Calculated properties

a substrate-free ZrO₂ film with a thickness of 8 cation layers, cut parallel to the (011) plane of the polar Pca21 crystal (polar axis [001], NH occupying surface O sites at a coverage of 1 per 38 Å² on each face) was studied in HSE06 on r²SCAN+rVV10 geometries (remark: not checked against measurements; includes the effect of the field from its faces' net charge; the bare film is only metastable; it may have no barrier to the lower form; only metastable), where its formation energy per NH replacing one O of the pristine slab, using NH₃ and producing H₂O (negative if favorable) equals 1.051 eV.
a substrate-free HfO₂ film with a thickness of 6 cation layers, cut parallel to the (010) plane of the polar Pca21 crystal (bulk P along [001], H₂O surface density of 3 per 26 Å² on each of the two faces) was studied in HSE06 on r²SCAN+rVV10 geometries (remark: the same calculation in r2SCAN+rVV10 missed its lab check; the bare film is only metastable), where its adsorption energy per H₂O relative to the bare film (negative if favorable) equals -1.243 eV.
Within PBEsol on r²SCAN+rVV10 geometries, a free-standing (110) slab of tetragonal (P42/nmc) Hf₀.₅Zr₀.₅O₂ with 8 cation layers (indexed with a = 3.6 Å, b = 3.6 Å, c = 5.2 Å, Hf and Zr on alternating planes, each surface with 2 × (2 F in place of one O) per 26 Å²) (remark: not checked against measurements; the bare film is only metastable; it may have no barrier to the lower form; only metastable) is found to have an E_sub per substitution of 2 F for one O on the pristine slab, using HF and producing H₂O (negative when energetically favoured) of -2.474 eV.